Calculated properties

We ran r2SCAN meta-GGA on BaCa$_2$LaAu$_4$ in R$\bar{3}$m, rhombohedral and found that its Ba 5d PDOS at E$_F$ (states/eV/Ba atom) is 0.79, its Ca 3d PDOS at E$_F$ (states/eV/Ca atom) is 0.38, its La 5d PDOS at E$_F$ (states/eV/La atom) is 1.06, its La 4f PDOS at E$_F$ (states/eV/La atom) is 0.12 and its Au 5d PDOS at E$_F$ (states/eV/Au atom) is 0.049. When ScNiRhIr in Pmmm, orthorhombic is calculated with r2SCAN meta-GGA, the Sc 3d PDOS at E$_F$ (states/eV/Sc atom) is 0.41, the Ni 3d PDOS at E$_F$ (states/eV/Ni atom) is 0.81, the Rh 4d PDOS at E$_F$ (states/eV/Rh atom) is 0.91 and the Ir 5d PDOS at E$_F$ (states/eV/Ir atom) is 0.90. When Ti$_3$Cu$_4$ in I4/mmm, tetragonal is calculated with r2SCAN meta-GGA, the Ti 3d PDOS at E$_F$ (states/eV/Ti atom) is 0.56 and the Cu 3d PDOS at E$_F$ (states/eV/Cu atom) is 0.042. We ran r2SCAN meta-GGA on BaRhPtSn$_2$ in P4/nmm, tetragonal and found that its Ba 5d PDOS at E$_F$ (states/eV/Ba atom) is 0.54, its Rh 4d PDOS at E$_F$ (states/eV/Rh atom) is 0.81, its Pt 5d PDOS at E$_F$ (states/eV/Pt atom) is 0.26, its Sn 5s PDOS at E$_F$ (states/eV/Sn atom) is 0.047 and its Sn 5p PDOS at E$_F$ (states/eV/Sn atom) is 0.56. We ran r2SCAN meta-GGA on Zr$_3$RhAu$_2$Al$_3$ in P$\bar{6}$2m, hexagonal and found that its Zr 4d PDOS at E$_F$ (states/eV/Zr atom) is 0.78, its Rh 4d PDOS at E$_F$ (states/eV/Rh atom) is 0.28, its Au 5d PDOS at E$_F$ (states/eV/Au atom) is 0.12 and its Al 3p PDOS at E$_F$ (states/eV/Al atom) is 0.26. We ran r2SCAN meta-GGA on Cr$_5$CoIr$_6$ in Immm, orthorhombic and found that its Cr 3d PDOS at E$_F$ (states/eV/Cr atom) is 0.74, its Co 3d PDOS at E$_F$ (states/eV/Co atom) is 0.72 and its Ir 5d PDOS at E$_F$ (states/eV/Ir atom) is 0.62. When Mg$_6$Ga$_2$Al in C2/m, monoclinic is calculated with r2SCAN meta-GGA, the Ga 4s PDOS at E$_F$ (states/eV/Ga atom) is 0.086, the Ga 4p PDOS at E$_F$ (states/eV/Ga atom) is 0.46 and the Al 3p PDOS at E$_F$ (states/eV/Al atom) is 0.35. When Sc$_2$TaPd$_9$ in P4/mmm, tetragonal is calculated with r2SCAN meta-GGA, the Sc 3d PDOS at E$_F$ (states/eV/Sc atom) is 0.15, the Ta 5d PDOS at E$_F$ (states/eV/Ta atom) is 0.29 and the Pd 4d PDOS at E$_F$ (states/eV/Pd atom) is 0.049.